Calculated properties

Within HSE06 on r²SCAN geometries, an O atom (bonded to 1 In, 2 Ga and 1 Zn at 1.86 to 2.22 Å) in amorphous oxide with a metal composition of In:Ga:Zn = 3:2:1 (defect-free, quenched sample 4) (remark: such values missed their lab check; a learned potential made the glass) is found to have a ¹⁷O quadrupolar coupling constant C_Q of 2.64 MHz. An O atom (bonded to 2 Ga and 1 Zn at 1.82 to 2.05 Å) in a-Ga-Zn-O (cation ratio Ga:Zn = 5:1) (defect-free, quenched sample 4) was studied in HSE06 on r²SCAN geometries (remark: such values missed their lab check; a learned potential made the glass), where its ¹⁷O quadrupolar coupling constant C_Q equals 5.75 MHz. An O atom (bonded to 2 In and 2 Zn at 2.02 to 2.23 Å) in amorphous oxide with a metal composition of In:Ga:Zn = 5:1:6 (defect-free, quenched sample 7) was studied in HSE06 on r²SCAN geometries (remark: such values missed their lab check; a learned potential made the glass), where its ¹⁷O quadrupolar coupling constant C_Q equals 3.73 MHz. An O atom (bonded to 2 Ga and 1 Zn; 1.74 Å from the defect) at interstitial H (charge -1; as a hydroxyl; nearest metals Zn at 2.4 Å, Ga at 2.4 Å, Ga at 2.4 Å, Zn at 2.5 Å and Ga at 2.6 Å) in a-Ga-Zn-O (cation ratio Ga:Zn = 2:1) was studied in HSE06 on r²SCAN geometries (remark: such values missed their lab check; a learned potential made the glass; metals trap two of the electrons; includes a lasting rearrangement of the glass; the sign means little, as η is near 1), where its ¹⁷O quadrupolar coupling constant C_Q equals -4.11 MHz. Within r2SCAN meta-GGA, an O atom (bonded to 4 In; 2.93 Å from the defect) at an O vacancy (charge +2; the missing O was bonded to 1 In and 3 Zn; nearest metals Zn at 1.8 Å, Zn at 2.0 Å, In at 2.7 Å, Zn at 2.7 Å and In at 3.3 Å) in a-In-Zn-O (cation ratio In:Zn = 2:1) (remark: such values missed their lab check; a learned potential made the glass) is found to have a ¹⁷O quadrupolar coupling constant C_Q of 1.89 MHz and a quadrupolar asymmetry parameter ηQ of 0.76. Within r2SCAN meta-GGA, an O atom (bonded to 2 Ga and 2 Zn; to 2 Ga and 1 Zn without the defect; 3.11 Å from the defect) at interstitial H (charge +1; as a hydroxyl; nearest metals Zn at 2.5 Å, Zn at 2.5 Å, Ga at 2.7 Å, Zn at 2.9 Å and Zn at 3.3 Å) in a-Ga-Zn-O (cation ratio Ga:Zn = 1:5) (remark: such values missed their lab check; a learned potential made the glass) is found to have a ¹⁷O quadrupolar coupling constant C_Q of -3.64 MHz and a quadrupolar asymmetry parameter ηQ of 0.79. Within HSE06 on r²SCAN geometries, an O atom (bonded to 2 In and 2 Ga at 1.94 to 2.21 Å) (the higher in coupling of 2 such) in a-In-Ga-O (cation ratio In:Ga = 1:1) (defect-free, quenched sample 8) (remark: such values missed their lab check; a learned potential made the glass) is found to have a ¹⁷O quadrupolar coupling constant C_Q of 2.98 MHz. An O atom (bonded to 1 In, 1 Ga and 1 Zn; 3.53 Å from the defect) at an O vacancy (charge +2; the missing O was bonded to 3 In and 1 Zn; nearest metals In at 2.1 Å, In at 2.4 Å, In at 2.7 Å, Zn at 2.8 Å and Zn at 3.4 Å) in amorphous oxide with a metal composition of In:Ga:Zn = 2:1:3 was studied in r2SCAN meta-GGA (remark: such values missed their lab check; a learned potential made the glass; includes a lasting rearrangement of the glass; the sign means little, as η is near 1), where its ¹⁷O quadrupolar coupling constant C_Q equals 5.30 MHz and its quadrupolar asymmetry parameter ηQ equals 0.97. An O atom (bonded to 3 Ga; 3.22 Å from the defect) at an O vacancy holding one H (charge +1; as H on metal; the missing O was bonded to 3 Ga; nearest metals Ga at 1.9 Å, Ga at 2.1 Å, Ga at 2.4 Å, Ga at 3.4 Å and Ga at 3.6 Å) in a-In-Ga-O (cation ratio In:Ga = 1:5) was studied in LAK on r²SCAN geometries (remark: such values missed their lab check; a learned potential made the glass; includes a lasting rearrangement of the glass), where its ¹⁷O quadrupolar coupling constant C_Q equals 3.54 MHz. Within r2SCAN meta-GGA, an O atom (bonded to 1 In, 1 Ga and 2 Zn; 2.75 Å from the defect) at interstitial H (charge -1; as a hydroxyl; nearest metals Zn at 2.3 Å, Zn at 2.4 Å, Ga at 2.5 Å, Ga at 2.6 Å and Zn at 2.7 Å) in amorphous oxide with a metal composition of In:Ga:Zn = 2:3:1 (remark: such values missed their lab check; a learned potential made the glass; metals trap two of the electrons, and in HSE06 such forms are almost never as stable as charge +1) is found to have a ¹⁷O quadrupolar coupling constant C_Q of 2.35 MHz and a quadrupolar asymmetry parameter ηQ of 0.61. Within LAK on r²SCAN geometries, an O atom (bonded to 4 In; 2.92 Å from the defect) at an O vacancy (charge +2; the missing O was bonded to 4 In; nearest metals In at 2.5 Å, In at 2.5 Å, In at 2.5 Å, In at 2.7 Å and In at 3.5 Å) in In2O3 in the amorphous state (remark: such values missed their lab check; a learned potential made the glass) is found to have a ¹⁷O quadrupolar coupling constant C_Q of 1.99 MHz. Within r2SCAN meta-GGA, an O atom (bonded to 2 In, 1 Ga and 1 Zn; 3.07 Å from the defect) at an O vacancy (charge +2; the missing O was bonded to 3 In and 1 Zn; nearest metals In at 2.5 Å, In at 2.6 Å, Zn at 2.7 Å, In at 2.9 Å and In at 3.4 Å) in amorphous oxide with a metal composition of In:Ga:Zn = 3:1:1 (remark: such values missed their lab check; a learned potential made the glass) is found to have a ¹⁷O quadrupolar coupling constant C_Q of 2.13 MHz and a quadrupolar asymmetry parameter ηQ of 0.82. An O atom (bonded to 2 In and 2 Zn; 3.13 Å from the defect) at an O vacancy holding two H (charge 0; as two H on metals; the missing O was bonded to 1 In and 3 Zn; nearest metals Zn at 1.9 Å, Zn at 2.0 Å, In at 2.1 Å, Zn at 2.7 Å and Zn at 2.9 Å) in a-In-Zn-O (cation ratio In:Zn = 1:2) was studied in r2SCAN meta-GGA (remark: such values missed their lab check; a learned potential made the glass), where its ¹⁷O quadrupolar coupling constant C_Q equals 3.07 MHz and its quadrupolar asymmetry parameter ηQ equals 0.19. Within HSE06 on r²SCAN geometries, an O atom (bonded to 2 In and 1 Zn; 3.01 Å from the defect) at an O vacancy with one H 3.0 Å away (charge -1; as H on metal; the missing O was bonded to 1 In and 2 Zn; the metals nearest to the vacant site are In at 1.5 Å, Zn at 1.7 Å, Zn at 2.6 Å, Ga at 3.1 Å and Zn at 3.1 Å) in amorphous oxide with a metal composition of In:Ga:Zn = 1:1:4 (remark: such values missed their lab check; a learned potential made the glass; metals trap two of the electrons, and in HSE06 such forms are almost never as stable as charge +1) is found to have a ¹⁷O quadrupolar coupling constant C_Q of 5.29 MHz. An O atom (bonded to 1 In and 2 Ga; 3.25 Å from the defect) at interstitial H (charge -1; as H on metal; nearest metals In at 1.8 Å, In at 2.0 Å, In at 3.0 Å, In at 3.4 Å and Ga at 3.5 Å) in amorphous In-Ga oxide (In:Ga = 2:1) was studied in r2SCAN meta-GGA (remark: such values missed their lab check; a learned potential made the glass; usually not the lowest form at this charge; includes a lasting rearrangement of the glass), where its ¹⁷O quadrupolar coupling constant C_Q equals 5.05 MHz and its quadrupolar asymmetry parameter ηQ equals 0.09. An O atom (bonded to 3 Zn at 1.91 to 1.95 Å) in amorphous In-Zn oxide (In:Zn = 1:1) (defect-free, quenched sample 5) was studied in HSE06 on r²SCAN geometries (remark: such values missed their lab check; a learned potential made the glass), where its ¹⁷O quadrupolar coupling constant C_Q equals -4.01 MHz. Within LAK on r²SCAN geometries, an O atom (bonded to 2 In and 2 Zn; 3.72 Å from the defect) at interstitial H (charge -1; as a hydroxyl; nearest metals Zn at 2.2 Å, Zn at 2.4 Å, Ga at 2.4 Å, Zn at 2.7 Å and Zn at 2.8 Å) in amorphous oxide with a metal composition of In:Ga:Zn = 1:3:6 (remark: such values missed their lab check; a learned potential made the glass; metals trap two of the electrons, and in HSE06 such forms are almost never as stable as charge +1; includes a lasting rearrangement of the glass) is found to have a ¹⁷O quadrupolar coupling constant C_Q of 1.11 MHz. Within r2SCAN meta-GGA, an O atom (bonded to 2 Ga and 2 Zn; 2.98 Å from the defect) at an O vacancy holding one H (charge -1; as H on metal; the missing O was bonded to 2 Ga and 1 Zn; nearest metals Ga at 1.5 Å, Ga at 1.6 Å, Zn at 2.0 Å, Ga at 3.5 Å and Zn at 3.5 Å) in amorphous oxide with a metal composition of In:Ga:Zn = 1:3:2 (remark: such values missed their lab check; a learned potential made the glass; metals trap two of the electrons, and in HSE06 such forms are almost never as stable as charge +1) is found to have a ¹⁷O quadrupolar coupling constant C_Q of -3.12 MHz and a quadrupolar asymmetry parameter ηQ of 0.68. Within r2SCAN meta-GGA, an O atom (bonded to 4 In; 2.60 Å from the defect) at interstitial H (charge +1; as a hydroxyl; nearest metals Ga at 2.4 Å, In at 2.6 Å, In at 2.8 Å, In at 2.9 Å and Zn at 3.2 Å) in amorphous oxide with a metal composition of In:Ga:Zn = 10:1:1 (remark: such values missed their lab check; a learned potential made the glass; includes a lasting rearrangement of the glass) is found to have a ¹⁷O quadrupolar coupling constant C_Q of -1.31 MHz and a quadrupolar asymmetry parameter ηQ of 0.80. An O atom (bonded to 3 Ga; 3.70 Å from the defect) at interstitial H (charge -1; as a hydroxyl; nearest metals Ga at 2.4 Å, Ga at 2.6 Å, Ga at 2.6 Å, Ga at 2.7 Å and Ga at 2.8 Å) in Ga2O3 in the amorphous state was studied in HSE06 on r²SCAN geometries (remark: such values missed their lab check; a learned potential made the glass; metals trap two of the electrons; includes a lasting rearrangement of the glass), where its ¹⁷O quadrupolar coupling constant C_Q equals 7.73 MHz. Within LAK on r²SCAN geometries, an O atom (bonded to 1 In and 2 Ga; 2.46 Å from the defect) at interstitial H (charge -1; as H on metal; nearest metals Zn at 1.6 Å, Ga at 1.8 Å, Zn at 2.9 Å, Ga at 3.0 Å and Ga at 3.3 Å) in amorphous In-Ga-Zn oxide (In:Ga:Zn = 1:1:2) (remark: such values missed their lab check; a learned potential made the glass; usually not the lowest form at this charge; includes a lasting rearrangement of the glass) is found to have a ¹⁷O quadrupolar coupling constant C_Q of 6.11 MHz. Within LAK on r²SCAN geometries, an O atom (bonded to 1 Ga and 2 Zn; 2.41 Å from the defect) at an O vacancy with one H 2.4 Å away (charge -1; as H on metal; the missing O was bonded to 1 Ga and 2 Zn; the metals nearest to the vacant site are Ga at 1.4 Å, Zn at 1.6 Å, Zn at 1.7 Å, Ga at 3.3 Å and Ga at 3.4 Å) in a-Ga-Zn-O (cation ratio Ga:Zn = 1:1) (remark: such values missed their lab check; a learned potential made the glass; metals trap two of the electrons) is found to have a ¹⁷O quadrupolar coupling constant C_Q of 3.99 MHz. An O atom (bonded to 3 In and 1 Ga; 2.73 Å from the defect) at an O vacancy (charge +2; the missing O was bonded to 3 In and 1 Ga; nearest metals In at 2.2 Å, Ga at 2.2 Å, In at 2.3 Å, In at 2.5 Å and In at 3.3 Å) in a-In-Ga-O (cation ratio In:Ga = 3:1) was studied in LAK on r²SCAN geometries (remark: such values missed their lab check; a learned potential made the glass; the structure isn't a minimum in HSE06), where its ¹⁷O quadrupolar coupling constant C_Q equals 1.96 MHz. An O atom (bonded to 2 Ga and 1 Zn at 1.84 to 1.95 Å) (the lower in coupling of 2 such) in amorphous Ga-Zn oxide (Ga:Zn = 1:2) (defect-free, quenched sample 4) was studied in r2SCAN meta-GGA (remark: such values missed their lab check; a learned potential made the glass), where its ¹⁷O quadrupolar coupling constant C_Q equals 3.84 MHz and its quadrupolar asymmetry parameter ηQ equals 0.36.